Computed values

We ran r²SCAN on CaYRu2Si2 (P4mm, tetragonal) and found that its unscreened plasma energy of the conduction electrons is 2.84 eV, its smallest principal Drude plasma energy ħω_p is 2.18 eV, its ħω of the lowest plasmon is 16.75 eV, its fraction of incident sunlight absorbed by an opaque specimen is 52 %, its daylight transmission at 10 nm thickness is 30 % and its width of the hyperbolic region is 0.00 eV.

When Sr2SnSb4 (P-4m2, tetragonal) is calculated with r2SCAN+rVV10, the unscreened plasma energy of the conduction electrons is 4.37 eV, the smallest principal Drude plasma energy ħω_p is 0.40 eV, the ħω of the lowest plasmon is 13.25 eV, the fraction of incident sunlight absorbed by an opaque specimen is 51 %, the daylight transmission at 10 nm thickness is 46 % and the width of the hyperbolic region is 1.04 eV.

We ran r²SCAN on CuAu (Pm-3m, cubic) and found that its unscreened plasma energy of the conduction electrons is 9.02 eV, its Q_LSP (−ε′/ε″) at 633 nm is 1.9, its fraction of incident sunlight absorbed by an opaque specimen is 19 %, its daylight transmission at 10 nm thickness is 45 % and its mean ε2 over 800–2500 nm (interband only, no Drude term) is 3.5.

We ran r²SCAN on Rh5Zn4Sn (P4/mmm) and found that its unscreened plasma energy of the conduction electrons is 5.23 eV, its smallest principal Drude plasma energy ħω_p is 4.24 eV, its ħω of the lowest plasmon is 18.61 eV, its Q_LSP (−ε′/ε″) at 633 nm is 0.11, its fraction of incident sunlight absorbed by an opaque specimen is 40 % and its daylight transmission at 10 nm thickness is 27 %.

When MnRhO4 (Cmmm, orthorhombic) is calculated with r2SCAN+U, the unscreened plasma energy of the conduction electrons is 1.55 eV, the smallest principal Drude plasma energy ħω_p is 1.20 eV, the ħω of the lowest plasmon is 0.96 eV, the optical transparency window width ΔE above the plasmon is 0.00 eV, the fraction of incident sunlight absorbed by an opaque specimen is 66 % and the daylight transmission at 10 nm thickness is 42 %.

We ran r²SCAN on Mg8PdSn2 (Immm, orthorhombic) and found that its unscreened plasma energy of the conduction electrons is 4.38 eV, its smallest principal Drude plasma energy ħω_p is 3.64 eV, its ħω of the lowest plasmon is 12.11 eV, its Q_LSP (−ε′/ε″) at 633 nm is 0.29, its fraction of incident sunlight absorbed by an opaque specimen is 33 % and its daylight transmission at 10 nm thickness is 11 %.

We ran r²SCAN on Pa2NiC2 (I4/mmm, tetragonal) and found that its unscreened plasma energy of the conduction electrons is 3.30 eV, its smallest principal Drude plasma energy ħω_p is 2.08 eV, its ħω of the lowest plasmon is 16.84 eV, its fraction of incident sunlight absorbed by an opaque specimen is 51 %, its daylight transmission at 10 nm thickness is 22 % and its width of the hyperbolic region is 0.00 eV.

We ran r²SCAN on Rh2PtSb (Immm, orthorhombic) and found that its unscreened plasma energy of the conduction electrons is 4.85 eV, its smallest principal Drude plasma energy ħω_p is 4.01 eV, its ħω of the lowest plasmon is 21.96 eV, its Q_LSP (−ε′/ε″) at 633 nm is 0.25, its fraction of incident sunlight absorbed by an opaque specimen is 37 % and its daylight transmission at 10 nm thickness is 21 %.